Computed values

cassiterite (tin dioxide), Li_Sn, [defect] = 1×10²⁰ cm⁻³, q = -3, ignoring scattering from mobile carriers by r2SCAN + T-matrix and Boltzmann transport (remark: this method missed its lab check on dopants that give free carriers; the defect's scattering is probably a little low) => lattice thermal conductivity at 300 K (perpendicular to c) 27.2 W/(m K), lattice thermal conductivity at 300 K (along c) 36.6 W/(m K)
In in place of one Si atom in the top plane of the Si-terminated C54-TiSi2(111) surface, axes a < b < c by RPBE on rescaled rev-vdW-DF2 geometries (remark: the same calculation in rev-vdW-DF2 missed its lab check on pure metals; the clean surface is partly reconstructed) => substitution energy (In taken from gaseous InH3 minus 3/2 H2, Si returned to solid Si) -1.66 eV, segregation energy (from the like site 4.4 Å deep, negative if this site is favored) -1.70 eV
gas-phase dissociation Zr(OiPr) → Zr + OiPr by B2GP-PLYP-D3(BJ)//ωB97X-D3(BJ) (remark: not checked against measurements; spin-contaminated; an atom's spin-orbit lowering may be too small) => bond dissociation energy at 0 K 4.95 eV
IGZO (P2/m), Va_Zn-N_O pair, ordered cation distribution, stable (not metastable) configuration for each charge state by HSE06 (remark: not checked against measurements) => relaxation volume (charge -2, Fermi level at the valence band top) 1.9 Å³, relaxation volume (charge -2, Fermi level at the conduction band bottom) -5.5 Å³